Calculated properties

According to harmonic transition-state theory on RPBE//rev-vdW-DF2, Ru(acac)3* → Ru(acac)2* + acac* on O-precovered Ru(0001) (5.0 O/nm²) (1.59 nm² cell, acac: acetylacetonate) (remark: the barrier may be far too high, as the path may not begin at the reactant's lowest pose; any barrier to entering the layer is left out; DFT didn't follow the whole path; may be too fast, as any rise to the separated fragments isn't counted) has a log10(reaction probability per collision from the gas) at 300 °C, site blocking by the layer ignored of -36.2. According to harmonic transition-state theory on r²SCAN+rVV10//rev-vdW-DF2, the loss of one O atom from adsorbed MoO2Cl2 to the Mo(110) surface, leaving MoOCl2* and O*, at a C2H5 precoverage of 3.6 per nm² (1.12 nm² surface supercell) (remark: the same calculation in rev-vdW-DF2 missed its lab check on clean surfaces' barriers; the layer rearranges into a higher form than its reference, and a lower one may exist; may be too fast, as any rise to the separated fragments isn't counted) has a log10(reaction probability per collision from the gas) at 300 °C, site blocking by the layer ignored of 0.0.